Simulation summary

Crystal, Space group, System, Functional, Remark, Result
"SiO₂(101) (α-cristobalite, single SiOH: 4.9 nm⁻²)", -, "Ta atom (bonded to 5 O, and to O of the surface) of intact adsorbed Ta(OEt)5, surface coverage 0.61 nm⁻²", HSE06 ΔSCF on r²SCAN+rVV10 geometries, "its lab check passed, but had no case like this; its calibration, in a metal, may not carry over; less sure for a transition metal in a compound", "core-level Ta 4f7/2 binding energy (from the vacuum level of the adsorbate-free surface, calibrated to one measured line) 31.51 eV"
Mo(PF₃)₅ adsorbed on the Si-terminated (101̄1) surface of hexagonal MoSi₂, -, -, r²SCAN+rVV10//rev-vdW-DF2, the same calculation in rev-vdW-DF2 missed its lab check, "formation energy (against Mo(s), HF(g), PH3(g) and H2(g)) -11.40 eV"
the reaction C2H5* → CH3CH* + H* on Ni/Si-terminated NiSi(111), -, -, rev-vdW-DF2, "the barrier may be too low, as DFT didn't follow the whole path", C-H distance in the transition state (breaking bond) 1.87 Å; magnitude of the transition state's imaginary frequency (rigid slab) 587 cm-1; net Bader charge on the adsorbate in the transition state -0.94 e; zero-point correction to the forward barrier -0.16 eV
CuAl2, I4/mcm, "interstitial I, most stable site, I taken from HI with release of H2", PBEsol on rescaled r²SCAN geometries, "not checked against measurements; the small cell strains the interstitial, raising its energy", solution energy (without zero-point energy) 4.01 eV; solution energy (with zero-point energy from r2SCAN) 4.02 eV
Ga-Zn-O in the amorphous phase (Ga:Zn at. ratio 5:1), -, "Ga atom (neighbours O at 1.81, 1.84 and 1.86 Å; nearest metal Ga at 2.84 Å; 1.74 Å from the defect) with the most spin in its sphere at an O vacancy holding one H (charge 0; as H on metal; the missing O was bonded to 3 Ga; nearest metals Ga at 1.6 Å, Ga at 1.7 Å, Ga at 1.9 Å, Zn at 3.2 Å and Ga at 3.3 Å)", LAK on r²SCAN geometries, not checked against measurements; a learned potential made the glass; the isotropic part lacks core polarization; this form is never the stable one in HSE06, isotropic ⁶⁹Ga hyperfine coupling 1684 MHz; principal ⁶⁹Ga hyperfine value (smallest in size) 1617 MHz; principal ⁶⁹Ga hyperfine value (middle in size) 1618 MHz; principal ⁶⁹Ga hyperfine value (largest in size) 1817 MHz
Al₂O₃ on GaAs(001) (Ga-term.), -, model's 58 O atoms bonded to three Al in the amorphous Al2O3 in a stack, PBEsol on HSE06 geometries, atoms' shifts narrowly missed their lab check; one small model of the interface, mean initial-state O 1s binding-energy shift (relative to the mean line inside the amorphous Al2O3) -0.08 eV; lowest initial-state O 1s binding-energy shift (relative to the mean line inside the amorphous Al2O3) -0.91 eV; highest initial-state O 1s binding-energy shift (relative to the mean line inside the amorphous Al2O3) 0.69 eV
a-In–Ga–Zn–O with cation ratio In:Ga:Zn = 4:1:1, -, "In atom (with a share of the trapped electrons; neighbours O at 2.09, 2.18, 2.25 and 2.35 Å; nearest metal In at 2.94 Å; 1.82 Å from the defect) at an O vacancy (charge 0; the missing O was bonded to 2 In and 1 Ga; nearest metals In at 1.6 Å, In at 1.8 Å, Ga at 2.8 Å, In at 3.2 Å and In at 3.9 Å)", LAK on r²SCAN geometries, "such values missed their lab check, which had only other elements; a learned potential made the glass; includes a lasting rearrangement of the glass", quadrupole coupling C_Q of ¹¹⁵In -296 MHz; field-gradient asymmetry η 0.22
H2 adsorbed on Si-terminated C54-TiSi2(111), -, -, optB88-vdW//rev-vdW-DF2, the same calculation in rev-vdW-DF2 missed its lab check on binding energies, harmonic free energy of adsorption at 10 Pa (200 °C) 0.60 eV; harmonic free energy of adsorption at 10 Pa (300 °C) 0.73 eV; harmonic free energy of adsorption at 10 Pa (400 °C) 0.86 eV
Cl atom elimination upon electron attachment to isolated BCl(OH₂) yielding B(OH₂)⁻ as fragments held weakly together, -, -, CCSD(T)//ωB97X-D3(BJ), not checked against measurements, thermochemical threshold energy at 0 K -0.54 eV
Ti-O cleavage by aqueous HO₂⁻ (O-O bond preserved) in a Ti(OH)₃-OTi(OH)₃ cluster representing TiO₂, -, "explicit solvation by 3 further H2O, 1 mol dm⁻³ etchant, mechanism in which the metal first coordinates the new ligand", r²SCAN-D4/SMD//B3LYP-D4, "this method missed its lab check; includes the metal's uptake of water; the metal may hold too few waters; forms with a further bridge, which can be much lower, were left out", "Gibbs energy of the reactant complex relative to the separated reactants (25 °C) -50.7 kJ/mol; Gibbs energy of the first transition state relative to the separated reactants (Ti-O forms, 25 °C) -25.4 kJ/mol; Gibbs energy of the first intermediate relative to the separated reactants (with the bond whole and a new group other than water on the metal, 25 °C) -33.6 kJ/mol; Gibbs energy of the second transition state relative to the separated reactants (H transfer, 25 °C) -42.1 kJ/mol; Gibbs energy of the second intermediate relative to the separated reactants (with the bond whole and a new group other than water on the metal, 25 °C) -65.9 kJ/mol; Gibbs energy of the third transition state relative to the separated reactants (Ti-O forms and 2 H transfers, 25 °C) -71.7 kJ/mol"
O vacancy with 2 La in place of Zr and Hf beside it near the interface of orthorhombic Hf0.5Zr0.5O2(100) on amorphous SiO2, -, "at a depth of 0.7 Å in orthorhombic Hf₀.₅Zr₀.₅O₂, measured from interface 1", HSE06 hybrid DFT, one site in one model; a hybrid's energy for a metal is a doubtful reference; not checked against measurements, "passivation reaction energy (negative if exothermic) exchanging atoms with double hcp La, hcp Zr and hcp Hf (Fermi level at mid-gap of orthorhombic Hf0.5Zr0.5O2) 0.59 eV"
an interstitial H2 molecule in amorphous In-Ga-Zn oxide (In:Ga:Zn = 1:1:2), -, "mean over sites beside voids, Fermi level at the conduction band minimum, against H2 gas", HISS, a learned potential made the glass; not checked against measurements, "formation energy (charge 0, where H2 stays whole) 0.15 eV"
Ni2Si, Pnma, 0.2 at.% excess Si, r²SCAN + transition-state theory with r²SCAN vibrations, this method missed its lab check on diffusion in compounds; a lower path may exist, Arrhenius activation energy at 300 °C of the net-transport (not tracer) diffusivity of whole formula units (along a) 1.16 eV; log10 of the net-transport (not tracer) diffusivity of whole formula units in cm²/s at 100 °C (along a) -23.5; log10 of the net-transport (not tracer) diffusivity of whole formula units in cm²/s at 300 °C (along a) -17.3; log10 of the net-transport (not tracer) diffusivity of whole formula units in cm²/s at 400 °C (along a) -15.8; prefactor of the net-transport (not tracer) diffusivity of whole formula units (along a) 1e-07 cm²/s; activation volume of the net-transport (not tracer) diffusivity of whole formula units (along a) -0.51 atomic volumes
clean (111) surface of aluminum, -, "surface Al atom (bonded to 6 Al, and to C of the adsorbate; 0.6 Å above the adsorbate-free surface's top heavy atom) beside reacted ZnEt2 (split into C2H5Zn (on Al) and C2H5 (on Al)), surface coverage 0.91 nm⁻²", PBEsol ΔSCF on r²SCAN+rVV10 geometries, "its lab check passed, but had no case like this; other products may be lower", "core-level Al 2p3/2 binding energy (from the Fermi level, calibrated to one measured line) 72.57 eV; core-level Al 2p3/2 binding-energy shift (relative to the substrate's own line) -0.07 eV"
gaseous GaHMe2, -, name: hydridodimethylgallium, CCSD(T)//ωB97X-D3(BJ), not checked against measurements, adiabatic ionization energy 9.00 eV
a-InGaZnO₄, -, "O atom (bonded to 3 In; to 4 In without the defect; 2.45 Å from the defect) at an O vacancy holding one H (charge -1; as H on metal; the missing O was bonded to 3 In and 1 Zn; nearest metals In at 2.1 Å, Zn at 2.3 Å, In at 2.5 Å, In at 2.8 Å and Ga at 3.0 Å)", r2SCAN meta-GGA, "such values missed their lab check; a learned potential made the glass; it may ionize in a larger cell; metals trap two of the electrons, and in HSE06 such forms are almost never as stable as charge +1; includes a lasting rearrangement of the glass", quadrupole coupling C_Q of ¹⁷O 6.20 MHz; field-gradient asymmetry η 0.78
clean (0001) surface of cobalt, -, "C atom (bonded to 3 H and N; one of 4 alike) of intact adsorbed SiMe2(NMe2)2, surface coverage 1.19 nm⁻²", RPBE ΔSCF on r²SCAN+rVV10 geometries, "its lab check passed, but had no case like this; the hole is probably overscreened in this small cell", "core-level C 1s binding energy (from the Fermi level, calibrated to one measured line) 285.79 eV"
beryllium–germanium neutral-atom pair in isolation, -, "lowest state identified, spin-unrestricted SCF", scalar-relativistic r²SCAN, -, net number of unpaired spins (0.8 Å apart) 0.00; net number of unpaired spins (0.9 Å apart) 0.00; net number of unpaired spins (1 Å apart) 0.00; net number of unpaired spins (1.1 Å apart) 2; net number of unpaired spins (1.2 Å apart) 2; net number of unpaired spins (1.3 Å apart) 2
gaseous MoCl4(OH)⁻, -, "triplet, anion of: tetrachloro(hydroxo)molybdenum", ωB97X-D3(BJ), -, shortest Mo-Cl distance (center to ligand) 2.287 Å; longest Mo-Cl distance (center to ligand) 2.428 Å; Mo-O distance 1.863 Å; smallest Cl-Mo-Cl angle 90 degrees; largest Cl-Mo-Cl angle 176 degrees; smallest Cl-Mo-O angle 84 degrees
Si vacancy near the SiO₂/Si(110) interface, -, "6.7 Å on the Si side of interface 1, site bonded to 4 Si atoms", HISS, one site in one model; one charge is only metastable; a nearby site is lower; a lower state of another sort isn't counted; the same calculation in HSE06 missed its lab check, transition level above valence band of Si (+2/+1) -0.14 eV
(111) face of bare copper, -, "ordered monolayer of the phosphonic acid C6H6F9O3P (R-PO(OH)2 → RPO3H* + ½ H2, R = 1H,1H,2H,2H-perfluorohexyl), packing density 2.6 molecules/nm², 1 per supercell", rev-vdW-DF2, this kind of calculation missed its lab check; such changes were mostly too negative, change in work function on coating -0.72 eV
sapphire (Al₂O₃), -, "F–H defect pair (F_O–Hᵢ), charge 0, C1 symmetry, local vibrational mode: the 2nd highest of 3", r2SCAN meta-GGA, -, share of the mode's kinetic energy (on the defect's H) 0.93; angle of the motion from the c axis (for the defect's H) 76 degrees
the gas-phase reaction SiH4 + HF → SiH3F + H2, -, -, transition-state theory on ωB97M-V//PBE0-D3(BJ), not checked against measurements; the barrier from the reactants' complex may be much higher, log10 of the rate per molecule in s⁻¹ under 100 Pa of the co-reactant (200 °C) -10.1; log10 of the rate per molecule in s⁻¹ under 100 Pa of the co-reactant (300 °C) -7.5; log10 of the rate per molecule in s⁻¹ under 100 Pa of the co-reactant (400 °C) -5.8
bare ruthenium(0001), -, "reaction RuCpEt(CO)2 → C9H9O2Ru* + H* (by C-H scission; RuCpEt(CO)2 = dicarbonyl(cyclopentadienyl)(ethyl)ruthenium) at a full inhibitor layer of (dimethylamino)trimethylsilane (bound by SiMe3(NMe2) → SiC5H14N* + ½ H2; 1.9 per nm²), supercell area of 1.57 nm²", r²SCAN+rVV10, "an unconfirmed saddle; the inhibitors move aside, over an unknown barrier", reacting C-H distance at the transition state 1.44 Å; reacting H-Ru distance at the transition state 1.68 Å; reacting C-Ru distance at the transition state 2.12 Å
iron–strontium neutral-atom pair in isolation, -, "pair energy minus the sum of the isolated-atom energies, lowest state found", scalar-relativistic LDA, not checked against measurements, interaction energy (0.6 Å apart) 899.0 eV; interaction energy (0.7 Å apart) 522.9 eV; interaction energy (0.8 Å apart) 295.6 eV; interaction energy (0.9 Å apart) 170.0 eV; interaction energy (1 Å apart) 100.4 eV; interaction energy (1.1 Å apart) 60.24 eV
gas-phase dissociative ionization e⁻ + GaCl(OMe) → GaCl + OCH3⁺ (rearranged) + 2 e⁻, -, -, B2GP-PLYP-D3(BJ)//ωB97X-D3(BJ), not checked against measurements, thermochemical threshold energy at 0 K 8.70 eV
"Si-doped InP (F-43m, 6.1×10²⁰ cm⁻³, 3.12% of P sites substituted)", -, "neutral dopants in a periodic supercell, lattice constants fixed at the undoped r2SCAN+rVV10 values, without SOC", TASK on r²SCAN geometries, not checked against measurements, calculated band gap of the undoped host 1.814 eV
pristine (1̄11) facet of m-HfO₂, -, "C atom (in C5H7O2; bonded to 3 H and C; one of 2 alike) of reacted acetylacetone (enol) (split into C5H7O2 (on Hf) and H (on O)), surface coverage 0.76 nm⁻²", r²SCAN ΔSCF on r²SCAN+rVV10 geometries, not checked against measurements; other products may be lower, "core-level C 1s binding-energy shift (relative to C bonded to 3 H and C in gaseous Hacac, 1.50 Å from its heavy neighbour) -0.63 eV; initial-state part of the C 1s shift (relative to C bonded to 3 H and C in gaseous Hacac, 1.50 Å from its heavy neighbour) 0.54 eV; final-state (screening) part of the C 1s shift (relative to C bonded to 3 H and C in gaseous Hacac, 1.50 Å from its heavy neighbour) -1.17 eV"
bixbyite In₂O₃, -, "O-site N (N_O), charge +3, spin 1, about C1 symmetry, nucleus: N with 1 O at 1.26 Å and 1 In at 2.32 Å, part of the defect and with the most spin", PBEsol on HSE06 geometries, -, isotropic ¹⁴N hyperfine coupling a 12.7 MHz; axial ¹⁴N hyperfine coupling b (A∥ = a + 2b) -15.2 MHz; quadrupole coupling eQVzz/h of ¹⁴N 2.05 MHz; net spin on the atom (in its Voronoi cell) 1.119 electrons
interstitial Cu in amorphous GeS₂, -, "charge state +1, averaged over cells", r2SCAN meta-GGA, a learned potential made the glass, Bader charge of Cu (at the transition state of migration) 0.60 e; net spin moment (at the transition state of migration) 0 μB; distance from Cu to its nearest atom (at the transition state of migration) 2.23 Å; strain energy of the glass (at the transition state of migration) 0.33 eV
O vacancy with added H near the amorphous SiO₂/amorphous InGaZnO₄ interface (model 2), -, 0.5 Å into the a-InGaZnO₄ from interface 1, r2SCAN meta-GGA, one site in one model; shallow levels aren't counted; the passivant doesn't stay bonded at the defect; includes a wider rearrangement of the stack, stable charge across the gap of amorphous InGaZnO4 3 e
extra In atom in organosilicate glass (SiCOH) with one methyl group to three Si, -, "charge state +1, averaged over cells", r²SCAN+rVV10 on r²SCAN geometries, not checked against measurements; the glass is a bond-switching model, barrier to migrate 10 Å from its lowest site 0.56 eV